Computed values

InGaZnO4 in the amorphous phase, O atom (bonded to 2 In and 1 Ga at 1.90 to 2.09 Å), pristine, quenched model 4 by r2SCAN (remark: such values missed their lab check; a learned potential made the glass) -> electric quadrupole coupling constant C_Q of the O-17 nucleus 3.48 MHz, ηQ 0.16
isolated system of one neutral rhodium atom and one neutral bismuth atom, pair energy minus the sum of the isolated-atom energies, lowest state found by scalar-relativistic CCSD(T) (remark: not checked against measurements; lacks spin-orbit coupling, which matters here) -> E_int at R = 2 Å 0.347 eV, E_int at R = 2.2 Å -1.761 eV, E_int at R = 2.4 Å -2.149 eV
amorphous Si3N4 with 4.3 NH2 and 4.3 NH per nm², carrying the product of Mo(cht)(CO)3 → Mo(cht)(CO)2* + CO, reaction Mo(cht)(CO)2* + H2 → Mo(cht)(CO)(H2)* + CO, 1.16 nm² cell, gas at 10 Pa by transition-state theory on rev-vdW-DF2//r2SCAN+rVV10 (remark: not checked against measurements; its edge-sharing tetrahedra may be unusually reactive; one patch of a glass that a learned potential made; the slab has a lower form; with estimated vibrations) -> lg(r_net / s⁻¹) per site, competing pathways excluded, T = 150 °C -20.3, lg(r_net / s⁻¹) per site, competing pathways excluded, T = 250 °C -15.8, lg(r_net / s⁻¹) per site, competing pathways excluded, T = 350 °C -12.7, lg(r_net / s⁻¹) per site, competing pathways excluded, T = 450 °C -10.4
solution-phase reaction H2SO4 + Si(OH)(OSiH3)3 → Si(OH)(OSiH3)2(OS(O)2(OH)) + SiH3(OH) (solvent: water), un-ionized molecules at 1 M in pure water, without explicit solvation by PBE0-D3(BJ)/SMD//B3LYP-D4 (remark: checked against only a few measurements) -> free energy of reaction ΔGr (T = 25 °C) 23.7 kJ mol⁻¹
gaseous GaMe(OSiH3), name: methyl(siloxo)gallium by binary-encounter-Bethe (BEB) theory on Hartree-Fock orbitals with an ωB97M-V threshold (remark: not checked against measurements) -> total electron ionization cross section at 50 eV 10.6 Å², total electron ionization cross section at 70 eV 11.2 Å², total electron ionization cross section at 100 eV 10.9 Å², total electron ionization cross section at 200 eV 8.80 Å², total electron ionization cross section at 500 eV 5.34 Å², total electron ionization cross section at 1000 eV 3.32 Å²
a-HfO2 with an OH site density of 6.7 sites/nm², reaction O-H* + HfCp2Cl2 → O-Hf(C5H5)Cl2* + CpH (HfCp2Cl2 = dichlorobis(cyclopentadienyl)hafnium) at a full inhibitor layer of acetylacetone (enol) (bound by Hacac + OH* → C5H7O2* + H2O; 3.3 per nm²), less one molecule per cell,, supercell area of 1.19 nm² by optB88-vdW//r2SCAN+rVV10 (remark: not checked against measurements; from a constrained structure, not a true saddle; one patch of a glass that a learned potential made) -> energy of the transition state with respect to the separated reactants 1.62 eV, activation energy Ea referenced to the adsorbed state 2.47 eV, ETS(inhibited) − ETS(uninhibited), each at its best site 2.36 eV
F⁻-mediated splitting of SiF3-GeH3 (SiGe model cluster) at its Si–Ge bond under aqueous conditions, 3 additional explicit water molecules, 1 M etchant, associative mechanism by B3LYP-D4/C-PCM (remark: this method missed its lab check; ωB97M-V's barriers for Ge and SiGe are far above those from measured etch rates) -> Gibbs free energy at 25 °C of the upper point relative to the lower point (points taken from the ωB97M-V barrier) 65.9 kJ mol⁻¹
HfCp2Cl2 adsorbed on Si(100)-(2×1), with one OH and one H on each dimer, and every OH on the same side of the row, coverage 0.85 per nm², intact by r2SCAN+rVV10 -> substrate deformation energy E_def,sub 0.24 eV, E(adsorbate in adsorbed geometry) − E(relaxed free adsorbate) 0.04 eV, adsorbate-surface interaction energy relative to the deformed fragments -1.09 eV, nonlocal dispersion contribution to the adsorption energy -0.51 eV
SiC (space group P63mc, #186), 4H, (10-10)[0001] shear, all other stress components relaxed by PBEsol -> Cauchy shear stress τ under 21% shear deformation 28.9 GPa, Cauchy shear stress τ under 24.5% shear deformation 31.6 GPa, Cauchy shear stress τ under 26.2% shear deformation 32.2 GPa, Cauchy shear stress τ under 26.7% shear deformation 32.3 GPa, Cauchy shear stress τ under 27.1% shear deformation 32.4 GPa, Cauchy shear stress τ under 27.6% shear deformation 31.8 GPa
clean Mo(110), bis(diethylamino)silane adsorbed on a full inhibitor layer of aniline (bound by aniline → C6H6N* + ½ H2; 2.6 per nm²), less one molecule per cell,, supercell area of 1.54 nm² by transition-state theory on optB88-vdW//r2SCAN+rVV10 (remark: not checked against measurements; with estimated vibrations) -> activation energy for molecular desorption from the Arrhenius equation at 250 °C 2.65 eV, log10 of the rate coefficient for molecular desorption in s⁻¹ at 150 °C -11.4, log10 of the rate coefficient for molecular desorption in s⁻¹ at 250 °C -5.3, log10 of the rate coefficient for molecular desorption in s⁻¹ at 350 °C -1.2
TiBr4 adsorbed on bare Ir(111), coverage 0.98 per nm², intact by vdW-DF2 (remark: the same calculation in r2SCAN+rVV10 missed its lab check) -> E_slab+ads − E_slab − E_ads,free -1.29 eV
Ru (space group P63/mmc, #194), suspended (10-10)-oriented film, 0.7 nm in thickness,, 6 atomic planes, Ru termination top and bottom with bulk-truncated d12 = 0.78 Å, ordered Cl adsorption on the top side, coverage 8.7 atoms/nm², 300 K, I ∥ [0001] by RPBE on rescaled r2SCAN geometries (remark: not checked against measurements; functionals differ widely on its moments; the adsorbed atoms are so close that they probably repel and overlap) -> G_ball/W (ΔEF = -0.2 eV) 9.18 G₀/nm, G_ball/W (ΔEF = -0.1 eV) 10.4 G₀/nm, G_ball/W (ΔEF = +0.1 eV) 7.56 G₀/nm, G_ball/W (ΔEF = +0.2 eV) 8.52 G₀/nm
CH2CNHCH2 adsorbate on Ni(111) by RPBE//rev-vdW-DF2 (remark: the same calculation in rev-vdW-DF2 missed its lab check) -> formation energy E_f with respect to gaseous CH4, NH3 and H2 4.91 eV
graphite (0001), one impact of a neutral 42 eV Ar atom, perpendicular impact on a slab at 0 K, lateral offsets of 0.08 and 1.36 Å from two uppermost C atoms, depth positive below the highest host atom and negative above by r2SCAN molecular dynamics (remark: one trajectory, not a mean) -> ΔE_pot at 172.7 fs 12.04 eV, ΔE_pot at 257.1 fs 14.92 eV
an O vacancy in amorphous Ga-Zn oxide (Ga:Zn = 5:1), mean over samples by HISS + transition-state theory with r2SCAN prefactors (remark: a learned potential made the glass; not checked against measurements) -> Ea of defect diffusion in charge state +2, 100–400 °C 1.72 eV
wurtzite GaN (space group P63mc), Ni on Ga's site, net spin 3 μB at charge 0 and 2 μB at charge -1 by HISS (remark: such values missed their lab check) -> structural relaxation energy of the q = 0 state from the atomic positions of the q = -1 state 0.60 eV, electron–phonon coupling strength (Huang–Rhys factor) in charge state 0, from the geometry of charge state -1 9.1, ħΩ (charge 0, 0/-1 configuration coordinate) 61 meV, structural relaxation energy of the q = -1 state from the atomic positions of the q = 0 state 0.62 eV, electron–phonon coupling strength (Huang–Rhys factor) in charge state -1, from the geometry of charge state 0 9.6, ħΩ (charge -1, 0/-1 configuration coordinate) 59 meV